HSE06 hybrid DFT gives Nb substituting for Hf in HfTa5N6 in P-3m1 (1 in 4) a D(E) averaged from about 0.4 eV below to about 0.4 eV above EF of 0.203 states/eV per atom.